Computed values

| Formula | Space group | System | Theory | Remark | Result |
|---|---|---|---|---|---|
| Si/Ti-terminated TiSi(210) with one Ti atom 3.1 Å below the surface replaced by Zn | - | axes b < c < a | r²SCAN+rVV10 on rescaled rev-vdW-DF2 geometries | the same calculation in rev-vdW-DF2 missed its lab check on pure metals | ΔE_sub (Zn from Zn(s), Ti to Ti(s)) 3.08 eV; segregation energy relative to the equivalent site 5.1 Å below the surface (negative if this site is favored) -0.29 eV |
| Al(N(CH3)2) adsorbed on Al/Rh-terminated RhAl(110) precovered with 5.9 P per nm² | - | 1.01 nm² cell | rev-vdW-DF2 | this method missed its lab check on clean surfaces; the surface itself rearranges | E_form using solid Al and CH4, NH3 and H2 gases as references -0.49 eV; change in adsorbate binding energy from the clean surface (positive = weakened, negative = strengthened) -0.44 eV |
| α-cristobalite SiO2(101) with 4.9 single silanols per nm² | - | band of the O-H stretch of weakly hydrogen-bonded OH bonded to Si (the 3rd highest in wavenumber of 3 such; one mode per cell) at the reacting site after the step O-H* + HfCp2Cl2 → O-Hf(C5H5)2Cl* + HCl, 1.6 nm² cell | DFT-PBEsol | not checked against measurements; the product may have lower forms | infrared band strength per cell for out-of-plane polarisation 130 km/mol |
| gas-phase insertion pathway from Ta(CH3)3Cl2 + SiCl2 to Ta(SiCl2CH3)(CH3)2Cl2 | - | - | r²SCAN-D4 on a saddle from the learned potential OrbMol-v2 | not checked against measurements; DFT didn't confirm this saddle | electronic energy of the singlet transition state relative to the separated reactants -15.4 kJ/mol |
| cubic Y2O3 | Ia-3 | Hf on Y's site next to a vacancy of Y, charge -1, spin 1/2, on the Y site with 6 O at a mean 2.28 Å and the Y site with 6 O at a mean 2.28 Å, about C1 symmetry, nucleus: O with 4 Y at 2.26 to 2.33 Å, 2.79 Å from the atom with the most spin | PBEsol on HSE06 geometries | this charge is never the stable one | ¹⁷O A_iso -4.82 MHz; ¹⁷O anisotropic HFCC A_aniso (A∥ = A_iso + 2A_aniso) -11.7 MHz; nuclear quadrupole coupling constant of ¹⁷O -1.63 MHz; atomic spin population (Voronoi partitioning) 0.077 electrons |
| baddeleyite-type hafnium oxide | - | V_O–Zr_Hf pair, charge +1, spin 1/2, on the O site with 3 Hf at a mean 2.08 Å, about C1 symmetry, nucleus: Hf with 6 O at 2.03 to 2.16 Å, 4.1 Å from the atom with the most spin | hybrid DFT (HSE06) | the isotropic part lacks core polarization | Hf-177 isotropic HFCC 91.8 MHz; ¹⁷⁷Hf anisotropic hyperfine parameter b (A∥ = a + 2b) 8.12 MHz |
| a free-standing (100) film of 8 cation layers cut from tetragonal (P42/nmc) Hf0.5Zr0.5O2 | - | indexed on a 3.6 × 3.6 × 5.2 Å cell, Hf and Zr in alternate planes, bare | HSE06 on r²SCAN+rVV10 geometries | not checked against measurements; it may have no barrier to the lower form; only metastable; the k-mesh can miss a band edge | electron affinity measured from the bulk EC to the mean of the two surface vacuum levels 1.98 eV |
| Mo((CH3)3CN)2(N(CH3)2)2 adsorbed on Mo(321) precovered with 5.4 CH3 per nm² | - | 1.67 nm² cell | rev-vdW-DF2 | the layer rearranges into a higher form than its reference, and a lower one may exist; an adsorbed state may be short-lived; the search may have missed a lower arrangement of the layer | adsorbate net charge from Bader charge analysis -1.60 e; adsorption-induced work function change -0.49 eV; highest harmonic vibrational frequency of the adsorbate 3111 1/cm |
| diamond-cubic germanium | - | H_i–Sn_Ge pair, at the measured lattice, charge 0, spin 1/2, about C3v symmetry, nucleus: Ge with 4 Ge at 2.45 Å, 4.11 Å from the atom with the most spin, mean of 3 alike | DD-PBE0 on HSE06 geometries | this charge is never the stable one; sensitive to the k-mesh | atomic spin population (Voronoi partitioning) 0.021 electrons |
| O vacancy with added NH near the a-HfO2/a-SiO2 interface | - | 0.3 Å into the amorphous HfO2 from interface 1 | hybrid DFT (HSE06) | one site in one model; a metastable level; includes a wider rearrangement of the stack; this method missed its lab check | -1/-2 CTL referenced to the VBM of amorphous HfO2 3.89 eV |
| molybdite (molybdenum trioxide) | - | point defect Au_Mo | DD-RSH-CAM | - | minimum Au–O interatomic distance in charge state -4 2.02 Å; magnitude of the Au displacement from its lattice site for defect charge -4 0.09 Å; minimum Au–O interatomic distance in charge state -5 2.02 Å; magnitude of the Au displacement from its lattice site for defect charge -5 0.97 Å |
| cleavage of the Si-Si linkage in the Si cluster model SiH3-SiH3 by H2O in aqueous solution | - | 4 further explicit waters, in pure water, an alternative to the lowest path found, direct path with no adduct | LC-ωPBE-D3(BJ)/SMD//B3LYP-D4 | this method missed its lab check | ΔG‡(25 °C, largest rise from reactants or any earlier minimum) 143.7 kJ/mol |
| diamond cubic silicon | Fd-3m | Te_Si–Te_Si pair, charge +1, spin 1/2, about C3v symmetry, nucleus: Si with 3 Si at 2.33 to 2.34 Å and 1 Te at 2.57 Å, with the most spin, mean of 3 alike | PBEsol on HSE06 geometries | probably depends on the cell's size | atomic spin population (Voronoi partitioning) 0.066 electrons |
| Pca2₁ Hf0.5Zr0.5O2 with 6.25% Ba on cation sites, compensated by vacancies on 3.12% of O sites | - | (001) film at 0% biaxial strain, one quasi-random Hf15Zr15Ba2O62 cell, uniform polarization reversal with oxygen crossing the cation planes, through Pbcm | r²SCAN+rVV10 | - | V/N_cation at the transition state 33.67 Å3; calculated band gap (at the transition state) 4.06 eV |
| CoSi(001)/TaN(111)/CoSi(001) junction with B20 CoSi leads and 7 atomic planes of N-terminated rock-salt TaN | - | listed from the bottom up, matched at 5:12:5 surface cells, strained by up to 2.7%, each crystal's close-packed rows turned from the last one's by 7° then 7° | r²SCAN + Landauer transport | this method missed its lab check on sharp joins of pure metals; an idealized interface; sensitive to the Fermi level; a layer is distorted or partly rebuilt; sensitive to the cell, as the crystal has few channels | specific resistance of the spin-up channel 221 fΩ m²; RA_↓ 635 fΩ m² |
| third transition state in the aqueous cleavage of the In-O bond of [In(OH)3-OSi(OH)3]⁻ (a cluster model of a silicate of In) by HF2⁻ | - | 3 further explicit waters, etchant at 1 mol/L, a path on which the metal first binds the new group; at this point: In-O breaks and 2 H transfers | B3LYP-D4/C-PCM | continuum solvation is poor at so high a charge | length of the In–O bond to the leaving group 2.441 Å; abs(ν_imag) 1134 1/cm |
| alpha-Al2O3 | R-3c | Hf on Al's site next to Hf on Al's site, charge +1, spin 1/2, about D3 symmetry, nucleus: O with 3 Al at 1.85 to 2.00 Å and 1 Hf at 2.01 Å, 2.01 Å from the atom with the most spin, mean of 6 alike | r²SCAN on HSE06 geometries | the sign means little, as η is near 1 | nuclear quadrupole coupling constant of ¹⁷O 2.32 MHz |
| the gas-phase silylation RuOF4 + SiHCl3 → RuO(SiCl3)F3 + HF | - | - | transition-state theory with Eckart tunneling on ωB97M-V//ωB97X-D3(BJ) | not checked against measurements | log₁₀[k∞(100 °C)/(cm³ molec⁻¹ s⁻¹)] -34.5; log₁₀[k∞(200 °C)/(cm³ molec⁻¹ s⁻¹)] -30.4; log₁₀[k∞(300 °C)/(cm³ molec⁻¹ s⁻¹)] -27.6; log₁₀[k∞(400 °C)/(cm³ molec⁻¹ s⁻¹)] -25.7 |
| tantalum disilicide | P6222 | B hopping between interstitial positions, at the highest saddle for diffusion within the (001) plane, B next to 2 Si and 1 Ta, host Si displaced off the lattice sites | DFT (r2SCAN) | - | d_min(B-Si) 1.86 Å; d_min(B-Ta) 2.20 Å; B–vacancy distance (vacancy on the nearest ideal Si site) 0.84 Å; B jump distance 2.39 Å |
| adlayer of HfCp on Hf/N-terminated HfN(100) | - | 1.54 nm² cell | r²SCAN+rVV10//rev-vdW-DF2 | not checked against measurements; lies above a mixture of thinner and denser layers in rev-vdW-DF2; may be too high, as it was run without spin | average formation energy per adsorbate with respect to solid Hf, CH4 gas and H2 gas, 1.3 adsorbates/nm² 5.10 eV; average formation energy per adsorbate with respect to solid Hf, CH4 gas and H2 gas, 1.9 adsorbates/nm² 4.80 eV; average formation energy per adsorbate with respect to solid Hf, CH4 gas and H2 gas, 3.2 adsorbates/nm² 4.63 eV |
| product-side complex on the gas-phase ligand-exchange pathway from TiHI3 + SiH4 to TiH2I2 + SiH3I | - | singlet | ωB97X-D3(BJ) | - | Ti–I distance (bond broken in the reaction) 2.79 Å; Mayer bond order for the titanium–iodine bond that undergoes cleavage in the reaction 0.52; Si–H distance (bond broken in the reaction) 2.69 Å; Mayer bond order for the silicon–hydrogen bond that undergoes cleavage in the reaction 0.03; Ti–H distance (bond formed in the reaction) 1.66 Å; Ti-H MBO (bond formed on reaction) 0.83 |
| aluminum phosphide | F-43m | F interstitial at the Al-core 30° Shockley partial dislocation, Burgers vector 1/6⟨112⟩, line along ⟨110⟩, glide plane (111), core structure: glide set, with its core atoms paired along the line, one defect per 15.5 Å of line | HSE06 on r²SCAN geometries | the same calculation in r2SCAN missed its lab check in Si; includes the potential of a charged line, which depends on the cell | dislocation binding energy of the defect with charge -1, positive if attractive 0.19 eV |
| Ge–Si bond oxidation by H2O2 in aqueous solution for the Ge(OSiH3)2(SiH3)-SiH3 cluster model of SiGe beneath its native oxide | - | 3 further explicit waters, etchant at 1 mol/L, multistep oxidation | LC-ωPBE-D3(BJ)/SMD//B3LYP-D4 | this method missed its lab check; in ωB97M-V/SMD it lies below a neighboring minimum, so is no barrier from that side | first transition-state Gibbs energy referenced to infinitely separated reactants (silicon–oxygen bond formation and 2 hydrogen transfers, 25 °C) 73.9 kJ/mol |
| Zn4SeS3 | P-43m | point defect Sn_Se, an ordered alloy, in the growth that favours it most, with chemical potentials relative to the elements of 0 eV for Sn and -1.7 eV for Se | r²SCAN with HSE06 band edges | not checked against measurements | formation energy at the VBM for charge state +2 0.97 eV; formation energy at the VBM for charge state +1 1.42 eV; formation energy at the VBM for charge state 0 2.85 eV; formation energy at the VBM for charge state -1 4.91 eV; formation energy at the VBM for charge state -2 7.63 eV; ΔHf (EF = E_VBM + Eg/2) 2.85 eV |
| [Sn(C6H5O2)(H2O)2]+ in water | - | distorted seesaw, singlet, ligand bound by 1 phenolic O and 1 phenolic OH, protonated at coordinated phenolic O; ligand, in any protonation state: catecholate | B3LYP-D4/C-PCM with no outer waters | - | d(Sn–O_phenolic) 2.103 Å; bond length from Sn to the ligand's phenolic OH 2.520 Å; shortest Sn–O(water) distance 2.385 Å; largest Sn–Ow bond distance 2.426 Å |
| Si0.5Ge0.5(100) 2×1 with a single Cl bonded to each dimer atom | - | etch step (*Ge)(*Si)GeCl2 + Cl(g) → (*Si)GeCl3 + *Ge• (Cl• breaking the Ge-Ge back bond; once the site has reacted with 1 Cl2), at a site where one Ge atom starts bonded to Cl at 2.18, Cl at 2.27, Si at 2.44, Ge at 2.53 Å, 1.22 nm² cell | r²SCAN+rVV10 | not checked against measurements; includes the strain of a crowded layer; one random arrangement of the alloy; without the halogen atom's spin-orbit coupling | reactant adsorption energy before reaction (negative means binding) -0.43 eV; energy of reaction, separated reactants to product -2.09 eV |
| rearranged form of bare β-Si3N4(0001) | - | one impact of a neutral 25 eV O atom, incident along the normal, on a line that passes 1.78 Å from N 0.8 Å below the top and 0.46 Å from Si 1.9 Å below the top, slab at 0 K | PBEsol on r²SCAN geometries | not checked against measurements; one trajectory, not a mean | net energy change after the O impact: relaxed slab with the O plus whatever left it at rest, minus pristine slab plus free O -4.94 eV |
| amorphous InGaZnO4 with 6.9 OH per nm² | - | band of the bend of OH bonded to Ga and Mo (mixed with the Mo-Cl stretch of Cl bonded to Mo; the lower in wavenumber of 2 such; one mode per cell) at the reacting site after the step O-H* + MoO2Cl2 → O-MoO2Cl* + HCl, 1.2 nm² cell | r²SCAN+rVV10 | one small patch, and a learned potential made the glass; the product may have lower forms; less sure, as it couples to atoms that were held | band composition (share of the assigned motion) 37 % |
| a single Pb adatom on Rh(110) | - | - | transition-state theory on r²SCAN+rVV10 with PBEsol's prefactor | this method missed its lab check on barriers; the slab's magnetism may be an artefact; the prefactor is assumed, and may be tenfold off | Γex per path for adatom exchange with a surface atom at 25 °C 0.00029 s⁻¹; Γex per path for adatom exchange with a surface atom at 100 °C 0.39 s⁻¹; Γex per path for adatom exchange with a surface atom at 250 °C 1500 s⁻¹; Γex per path for adatom exchange with a surface atom at 400 °C 140000 s⁻¹ |
| gallium zinc oxide (amorphous, 1 Ga per 5 Zn) | - | O atom (neighbours Ga at 1.92 Å (which has 4 O), Zn at 1.93 Å (4 O), Zn at 2.10 Å (4 O), Zn at 2.13 Å (4 O)), defect-free, quenched sample 5 | r²SCAN ΔSCF | not checked against measurements; a learned potential made the glass | oxygen 1s core-level binding energy minus its mean value in the film without defects 0.12 eV |
| step (CH3)3CNH2* → CH3C(CH2)(CH3)NH2* + H* on COD-precovered Ru(0001) (1.3 COD/nm²) | - | 1.59 nm² cell, cod: 1,5-cyclooctadiene | optB88-vdW//rev-vdW-DF2 | the same calculation in rev-vdW-DF2 missed its lab check on clean surfaces' barriers; any barrier to entering the layer is left out | apparent activation energy relative to the gas-phase reactant -0.44 eV |
| H2 adsorbed on fluorinated bixbyite In2O3(111), with 3.4 bridging F per nm² | - | coverage 0.56 per nm², intact | r²SCAN+rVV10 | not checked against measurements | electronic adsorption energy ΔE_ads, exothermic negative -0.15 eV |